Calculated properties

RPBE//rev-vdW-DF2 run on reaction Mo(cyclo[C(CHCH3)CHCHCHCHCH])(PhEt)* → Mo(PhEt)* + cyclo[C(CHCH3)CHCHCHCHCH]* on Mo(321), PhEt: ethylbenzene (remark: this method puts whole depositions too far uphill; close to its periodic image, so may depend on the cell's size) finished: ΔE of reaction with adsorbates at infinite separation = -0.79 eV